Experiment gives KBr (phase not stated) a band gap of 7.4 eV (single crystal, direct). cubic KBr (Pm-3m, #221) was studied in GW (G0W0 from PBE), where its computed band gap equals 6.50 eV.